First-principles data

r²SCAN run on orthorhombic Al₈Th₃Sr (#59), H at an interstitial site finished: binding energy of a single interstitial H atom = 0.57 eV, relaxation volume of one H interstitial = -1.7 Å3, ΔM_tot of the cell on adding one H atom = 0.00 Bohr magnetons
GGA-PBEsol run on LiTh2N3 (Immm) finished: shear modulus G = 74 GPa, E-modulus = 192 GPa
r²SCAN run on Sc2O3 (Pbcn) finished: calculated energy gap = 4.14 eV [measured: Sc2O3 (Ia-3): band gap = 6.0 eV (approximate)]
r²SCAN run on cubic Sc₄Ge₃ (#220), (321) surface plane finished: surface energy σ = 1.47 J/m^2
HSE run on Sr3Mg2As2Se2 (R-3m) finished: calculated smallest direct gap = 2.78 eV, calculated band gap including spin-orbit coupling = 2.05 eV
r²SCAN run on hexagonal Hf₃Sc₂CO₂ (#194) finished: volumetric mass density = 9.57 g/cc, E_coh per atom = 6.79 eV atom⁻¹, density of states at the Fermi level = 0.344 per eV per atom
RPBE run on FeSi-type OsSi (#198), (100) surface plane finished: RPBE adsorption energy of C = 2.34 eV
r²SCAN+rVV10, against HSE06's band edges run on WSi2N4 (P63/mmc), interstitial H (remark: relaxed again to a c axis 7% shorter than its try's) finished: E_f(H_i⁺, EF = E_VBM) = 0.79 eV
r²SCAN run on monoclinic IrSiP₃ (#7), (100) surface plane (remark: may be polar) finished: surface energy σ = 1.37 J/m^2
r²SCAN run on monoclinic CoNi₃La₈O₁₆ (#12) finished: K0 = 136 GPa
r²SCAN run on tetragonal Be₂Ni₃ (#123) finished: ΔHf = -0.36 eV atom⁻¹
r²SCAN run on CaRu2O6 (P-31m) finished: shear modulus G = 49 GPa, E-modulus = 129 GPa
r²SCAN+rVV10 run on orthorhombic Cd₃HgTe₂Se₂ (#31) finished: cell volume per atom = 31.5 Å³/atom
r²SCAN+rVV10 run on ThAs3N (P21/m) finished: K0 = 65 GPa
r²SCAN run on Ti3In2Sn (P4/mmm) finished: shear modulus G = 53 GPa, E-modulus = 134 GPa
r²SCAN+U ΔSCF, scaled to measurement run on Ba2Sr2Ca2H7Cl4F (Pmm2) finished: estimated energy of the first Ce³⁺ 4f–5d absorption band = 1.80 eV
r²SCAN run on triclinic Al₁₄Ca₁₂O₃₃ (#1) finished: ΔHf = -3.30 eV atom⁻¹ [measured: Al14Ca12O33 (I-43d): formation enthalpy = -3.4104 eV/atom (298 K)]
r²SCAN+rVV10 run on monoclinic Ho₂SeS₂ (#15) finished: ΔHf = -2.32 eV atom⁻¹
r²SCAN run on Cs2ZnO2 (I4/mmm) finished: shear modulus G = 9 GPa, E-modulus = 25 GPa
r²SCAN run on RuZn3 (I4/mmm) finished: volumetric mass density = 9.11 g/cc, E_coh per atom = 2.79 eV atom⁻¹, density of states at the Fermi level = 0.393 per eV per atom
HSE run on monoclinic Zn₃NiMgLi (#5) finished: cell volume per atom = 15.1 Å³/atom
r²SCAN run on tetragonal Be₂CuCo (#123) finished: volumetric mass density = 6.43 g/cc, energy relative to competing phases = 7 meV atom⁻¹, E_coh per atom = 4.24 eV atom⁻¹, density of states at the Fermi level = 0.31 per eV per atom
r²SCAN run on ThW2SiC (Cmcm) finished: ΔHf = -0.43 eV atom⁻¹
r²SCAN run on Hf8Pt8In4Sb4H (P2), no spin finished: volumetric mass density = 12.72 g/cc, E_coh per atom = 5.69 eV atom⁻¹, density of states at the Fermi level = 0.112 per eV per atom
r²SCAN+rVV10 run on Sn4Se3S5 (Cm) finished: K0 = 45 GPa
HSE06+D3 run on orthorhombic SrCsSb (#62) finished: magnetic moment per atom = 0.00 μB per atom
r²SCAN run on tetragonal PtPrSi (#109) finished: volumetric mass density = 9.30 g/cc, energy relative to competing phases = -60 meV atom⁻¹, density of states at the Fermi level = 0.67 per eV per atom
r²SCANh run on tetragonal SmLaO₂I₂ (#99) (remark: 4f moments left out) finished: magnetic moment per atom = 0.00 μB per atom
r²SCAN+rVV10 run on Pb2LaCl2F5 (Cmcm), (311) surface finished: surface energy σ = 0.47 J/m^2
r²SCAN run on tetragonal Bi₄Pb₃Pd₃ (#83), (112) surface plane finished: WF = 4.13 eV
HSE run on tetragonal WMg₃N₄ (#121) finished: calculated smallest direct gap = 4.41 eV
r²SCAN run on Pt8Zn (I4/mmm) finished: volumetric mass density = 19.92 g/cc, energy relative to competing phases = 9 meV atom⁻¹, E_coh per atom = 5.39 eV atom⁻¹, density of states at the Fermi level = 0.86 per eV per atom